Simulation summary

## cyclo-C(O)CCH2CHCHCCHCH adsorption structure on Rh(100)
optB88-vdW//rev-vdW-DF2 results
remark: the same calculation in rev-vdW-DF2 missed its lab check
formation energy relative to H2O(g), CH4(g) and H2(g): 7.74 eV

## C_i near the Al2O3/4H-SiC(0001) interface, 0.7 Å into the amorphous Al2O3 from interface 1, the Si face, (0001), of 4H-SiC against Al2O3, bonded to 1 C + 3 Si at charge +2, bonded to 4 Si at charge -2, Fermi level at the VBM of 4H-SiC, against graphite
r²SCAN results
remark: one site in one model; includes a wider rearrangement of the stack; its depth differs with its charge; not checked against measurements
E_form(q = +2): 1.88 eV
E_form(q = +1): 4.16 eV

## interstitial H near the Al2O3/In0.5Ga0.5As(110) interface, 0.2 Å into the amorphous Al2O3 from interface 2, the lower (110) face of In0.5Ga0.5As against Al2O3, bonded to 1 As at charge +1, bonded to 1 Al + 1 Ga at charge -1, Fermi level at the VBM of In0.5Ga0.5As, against H2 molecules
r²SCAN results
remark: one site in one model; includes a wider rearrangement of the stack; not checked against measurements
E_form(q = -1): 0.59 eV

## CHC(O)CC(O)O on Ir(100)
r2SCAN+rVV10//rev-vdW-DF2 results
remark: the same calculation in rev-vdW-DF2 missed its lab check
formation energy relative to CH4(g), H2O(g) and H2(g): 5.31 eV

## SiCH3 adsorbed on the Si/Ti termination of Ti5Si3(0001)
RPBE//rev-vdW-DF2 results
remark: the same calculation in rev-vdW-DF2 missed its lab check; the program warned about an electronic state
formation energy relative to CH4(g), SiH4(g) and H2(g): 0.10 eV

## COOH adsorbed on Mo(110) with a precoverage of 7.1 CO nm⁻², 1.12 nm² cell
RPBE//rev-vdW-DF2 results
remark: the same calculation in rev-vdW-DF2 missed its lab check on clean surfaces
formation energy relative to H2O(g), CH4(g) and H2(g): 1.65 eV
change in adsorbate binding energy from the clean surface (positive = weakened, negative = strengthened): 0.11 eV

## interstitial O near the interface of amorphous Al2O3 on amorphous In3GaZn2O8, 2.4 Å into the amorphous In3GaZn2O8 from interface 1, bonded to 2 Ga + 1 O at charge +2, bonded to 2 Ga + 1 Zn at charge -2, Fermi level at the VBM of amorphous In3GaZn2O8, against O2 molecules
HISS results
remark: one site in one model; its depth differs with its charge; not checked against measurements
E_form(q = -1): 4.04 eV

## interstitial C near the interface of HfO2/SiO2 on Si(001) (model 2), 0.1 Å into the amorphous SiO2 from interface 3, the second interface of SiO2 with HfO2, bonded to 2 O + 1 Si at charge +2, bonded to 1 Hf + 1 O + 1 Si at charge -1, Fermi level at the VBM of Si, against graphite
HISS results
remark: one site in one model; includes a wider rearrangement of the stack; not converged with the cell's size; not checked against measurements
E_form(q = +2): 2.59 eV
E_form(q = +1): 3.32 eV

## O vacancy near the interface of SiO2 on the (0001) and (000-1) faces of 4H-SiC, 1.7 Å into the amorphous SiO2 from interface 2, the C face, (000-1), of 4H-SiC against SiO2, at a site bonded to 2 Si, Fermi level at the VBM of 4H-SiC, against O2 molecules
r²SCAN results
remark: one site in one model; involves a charge that breaks a bond of the interface's own; not checked against measurements
E_form(q = -1): 7.97 eV
E_form(q = -2): 10.99 eV

## interstitial O near the interface of amorphous HfO2 on monolayer WS2, 0.1 Å into the monolayer WS2 from interface 1, bonded to 1 S at charge 0, bonded to 1 H + 1 Hf at charge -2, Fermi level at the VBM of monolayer WS2, against O2 molecules
HSE06+D3(BJ) results
remark: one site in one model; not checked against measurements
E_form(q = 0): -0.70 eV
E_form(q = -1): 1.24 eV

## vacant In site near the interface of HfO2 with In-terminated InAs(001), 3.5 Å into the InAs from interface 2, the lower cation-terminated (001) face of InAs against HfO2, at a site bonded to 4 As, Fermi level at the VBM of InAs, against tetragonal In
r²SCAN results
remark: one site in one model; not checked against measurements
E_form(q = 0): 3.06 eV
E_form(q = -2): 3.70 eV

## C2H5 adsorbate on Ru(0001) predosed with 1.3 cod per square nanometre, 1.59 nm² cell, cod: 1,5-cyclooctadiene
RPBE//rev-vdW-DF2 results
remark: the same calculation in rev-vdW-DF2 missed its lab check on clean surfaces
formation energy relative to CH4(g) and H2(g): 1.91 eV

## AlCpI adsorbed on Al-terminated NiAl(100)
rev-vdW-DF2 results
remark: this method missed its lab check; an adsorbate's ring lies on the surface, and has nearly left its metal; some starts fell apart, so it may be short-lived
ΔE_f [Al(s), CH4(g), HI(g), H2(g) reference]: 2.18 eV

## Hf(HN(CH3)2)(N(CH3)2)CpN adsorbed on Hf/N-terminated HfN(100)
RPBE//rev-vdW-DF2 results
remark: the same calculation in rev-vdW-DF2 missed its lab check; some starts fell apart, so it may be short-lived
ΔE_f [Hf(s), CH4(g), NH3(g), H2(g) reference]: 9.03 eV

## Ga substituting for Si near the Si3N4/GaN interfaces on both polar faces, 2.8 Å into the amorphous Si3N4 from interface 2, the N face, (000-1), of GaN against Si3N4, at a site bonded to 4 N, Fermi level at the VBM of GaN, against α-Ga and Si
HISS results
remark: one site in one model; a hybrid's energy for a metal is a doubtful reference; not checked against measurements
E_form(q = 0): 3.45 eV
E_form(q = -1): 4.60 eV

## Hf(cyclo[C(CH2)CHCHCHCH])(CH3O)(MeCp)(CH3) adsorbed on Si-terminated HfSi(210) (axes b < c < a)
rev-vdW-DF2 results
remark: this method missed its lab check; an adsorbate's ring lies on the surface, and has nearly left its metal
ΔE_f [Hf(s), CH4(g), H2O(g), H2(g) reference]: 9.63 eV

## interstitial hydrogen near the interface between GeO2 and Ge(110), 4.8 Å into the amorphous GeO2 from interface 2, bonded to 1 O at charge +1, bonded to 1 O at charge -1, Fermi level at the VBM of Ge, against H2 molecules
HSE06 results
remark: one site in one model; the H stays a proton, with its electrons on the stack's own atoms; its depth differs with its charge; not checked against measurements
E_form(q = -1): 1.69 eV

## nitrogen vacancy near the a-Al2O3/a-Si3N4 interface, 1.2 Å into the amorphous Si3N4 from interface 2, at a site bonded to 3 Si, Fermi level at the VBM of amorphous Si3N4, against N2 molecules
r²SCAN results
remark: one site in one model; not checked against measurements
E_form(q = -1): 6.49 eV

## In_Hf point defect close to the interface of amorphous HfO2 on amorphous InGaZnO4, 1.5 Å into the amorphous HfO2 from interface 1, at a site bonded to 6 O, Fermi level at the VBM of amorphous InGaZnO4, against tetragonal In and hcp Hf
HSE06 results
remark: one site in one model; a hybrid's energy for a metal is a doubtful reference; not checked against measurements
E_form(q = 0): 8.13 eV
E_form(q = -1): 9.05 eV

## oxygen vacancy near the a-La2O3/a-SiO2 interface, 4.0 Å into the amorphous La2O3 from interface 2, at a site bonded to 4 La, Fermi level at the VBM of amorphous La2O3, against O2 molecules
HSE06 results
remark: one site in one model; not converged with the cell's size; not checked against measurements
E_form(q = +1): 2.61 eV
E_form(q = -2): 15.28 eV

## O vacancy near the interface of SiO2 on Si3N4 (model 2), 5.4 Å into the amorphous SiO2 from interface 1, at a site bonded to 2 Si, Fermi level at the VBM of amorphous Si3N4, against O2 molecules
r²SCAN results
remark: one site in one model; not checked against measurements
E_form(q = 0): 5.39 eV

## W_Hf point defect close to the interface of amorphous HfO2 on amorphous SiO2, 0.3 Å into the amorphous HfO2 from interface 2, at a site bonded to 7 O, Fermi level at the VBM of amorphous HfO2, against bcc W and hcp Hf
HISS results
remark: one site in one model; includes a wider rearrangement of the stack; not converged with the cell's size; a hybrid's energy for a metal is a doubtful reference; not checked against measurements
E_form(q = -2): 15.85 eV
E_form(q = -3): 20.86 eV
E_form(q = -4): 27.13 eV

## interstitial H near the interface of SiO2 on Si(001) (model 2), 1.1 Å into the Si from interface 1, bonded to 2 Si at charge +1, bonded to 1 Si at charge -1, Fermi level at the VBM of Si, against H2 molecules
HISS results
remark: one site in one model; includes a wider rearrangement of the stack; not checked against measurements
E_form(q = +1): -0.19 eV
E_form(q = 0): 0.88 eV

## interstitial oxygen near the interface between amorphous Al2O3 and the underlying amorphous InGa3Zn2O8, 0.9 Å into the amorphous InGa3Zn2O8 from interface 2, bonded to 1 Al + 1 Ga + 1 O at charge +2, bonded to 1 Ga + 1 In + 1 Zn at charge -2, Fermi level at the VBM of amorphous InGa3Zn2O8, against O2 molecules
HSE06 results
remark: one site in one model; the defect moves or rebonds away from this site; not checked against measurements
E_form(q = +1): 0.42 eV